Task: estimate the r2SCAN+rVV10 result for amorphous La2O3–MgO–HfO2 (50.4 mol% La2O3, 34.6 mol% MgO, 15 mol% HfO2) (remark: a learned potential made the glass).
Answer: constant-volume specific heat (harmonic approximation, 100 K) 0.173 kJ/(kg K), constant-volume specific heat (harmonic approximation, 150 K) 0.249 kJ/(kg K), constant-volume specific heat (harmonic approximation, 200 K) 0.302 kJ/(kg K), constant-volume specific heat (harmonic approximation, 250 K) 0.337 kJ/(kg K), constant-volume specific heat (harmonic approximation, 300 K) 0.361 kJ/(kg K) and constant-volume specific heat (harmonic approximation, 400 K) 0.390 kJ/(kg K)

Task: estimate the r2SCAN with HSE06's shift result for amorphous HfO2–Al2O3–SiO2 (62.4 mol% HfO2, 15.6 mol% Al2O3, 22 mol% SiO2) (remark: a learned potential made the glass).
Answer: computed Tauc band gap 5.849 eV and index of refraction at 633 nm 1.861